First-principles data

r2SCAN on HSE06 geometries gives F on O's site next to Ti on Hf's site in HfZrO4 (space group Pc) (polar orthorhombic phase, Hf and Zr in alternate (001) planes, charge +2, spin 1/2, on the O site with 1 Hf and 2 Zr at a mean 2.11 Å, about C1 symmetry, nucleus: O with 1 Ti at 2.10 Å, 1 Hf at 2.16 Å, 1 O at 2.22 Å and 1 Zr at 2.36 Å, with the most spin) (remark: in a test radical the isotropic part was over 25% off the all-electron value) an a_iso(¹⁷O) of -89.6 MHz and a uniaxial hyperfine constant b of the oxygen-17 nucleus (A∥ = a + 2b) of -85.8 MHz.
DD-PBE0 on HSE06 geometries gives Co_Ti in antiferrodistortive SrTiO₃ (charge +1, spin 1, about C1 symmetry, nucleus: O with 1 Ti at 1.88 Å, 1 Co at 1.99 Å and 3 Sr at 2.68 to 2.77 Å, 1.99 Å from the atom with the most spin) (remark: a lower, rearranged state exists; some of the distortion may be the host's own) an a_iso(¹⁷O) of -3.37 MHz, a uniaxial hyperfine constant b of the oxygen-17 nucleus (A∥ = a + 2b) of 0.58 MHz, an eQV_zz/h at the ¹⁷O nucleus of -4.77 MHz and a net unpaired spin inside the atomic Voronoi polyhedron of -0.020 electrons.